Computed values

[r2SCAN] Al4F24InNa3Rb8 (Pm-3m): STH binding energy = 1.63 eV, ε_STH − ε_VBM = 3.26 eV
[r2SCAN] CoFeGaNi (F-43m): net spin moment = 1.35 Bohr magnetons per atom
[LDA] YGe3 (Cmcm): compression modulus = 89 GPa
[r2SCAN] CsO6Ti3 (C2/m): elongation ratio of the Wulff shape = 1.48, flatness of the Wulff polyhedron = 2.2, percentage area of the main crystallographic form in the equilibrium habit = 40 %, Wulff-averaged surface energy = 0.51 J/m2, E_f of a 5 nm nanoparticle = -3.051 eV/atom, Wadell sphericity of the Wulff polyhedron = 0.78
[r2SCANh] Ca2PdSe (R-3m): mean atomic volume = 25.7 Å³/atom
[r2SCAN] LiCuSi2B12 (Pc): calculated min. direct gap = 2.06 eV
[r2SCAN+rVV10] Cs8FH7S4Se3 (Pm): mean atomic volume = 27.0 Å³/atom
[r2SCAN+rVV10] BaH6KLu (P-6m2), (20-21) face: surface formation energy = 0.59 J/m2
[r2SCAN+rVV10] orthorhombic ZnSiN2 (Pna21): crystal density = 4.93 g/cm3, energy above the lowest-energy combination of other phases = -213 meV per atom, cohesive energy (E_coh) = 5.04 eV/atom
[r2SCAN] Cl2O5Zr3 (C2/m): mean atomic volume = 15.0 Å³/atom
[r2SCAN] HfNb2Os2Ta2W12 (R-3m), (11-20) face: workfunction = 4.73 eV
[HSE06] MgMn4Nb4O24Ta4 (P1): formation energy from the elements = -2.64 eV/atom
[r2SCAN+rVV10] Bi2Cs2InZn (Ibam): formation energy from the elements = -0.40 eV/atom
[r2SCAN+U] Ni15O56PbTlY15 (R-3m): formation energy from the elements = -2.12 eV/atom
[r2SCAN] CaZn2P2 (P-3m1): shear modulus = 50 GPa, Young's modulus (Y) = 123 GPa
[r2SCAN] elpasolite Cs2KAlF6 (Fm-3m): net spin moment = 0.00 Bohr magnetons per atom
[HSE06] BaSi4O9 (C2/m): calculated min. direct gap = 6.76 eV, calculated Eg^SOC = 6.66 eV
[r2SCAN] WTc3C2 (P63/mmc): calculated electronic band gap = 0.00 eV
[r2SCAN+rVV10] Pt2ZnAl (P21): compression modulus = 198 GPa
[r2SCAN] Au3Mg4O12Rb3Sb2 (C2/m): mean atomic volume = 13.6 Å³/atom
[r2SCAN] Co3Ni2Pt (C2): spontaneous magnetization = 1.27 T, absolute value of the spin polarization at EF = 62 %
[r2SCAN] Lu6Pt7Cu (R-3), (3-1-21) surface: workfunction = 3.76 eV
[r2SCAN] AsFe4Ga (P-62m): formation energy from the elements = 0.04 eV/atom
[r2SCAN] AlO5ScZn2 (P6_3/mmc), (10-10) face: ionization energy = 6.03 eV